DFT results

r²SCAN+rVV10 gives C$_{8}$H$_{12}$Br$_{4}$CuN$_{6}$ [P2$_{1}$/c] a conduction-band effective mass at 2° from the normal to the (001) plane of 18 m₀ and an electron effective mass along [010] of 37 m₀.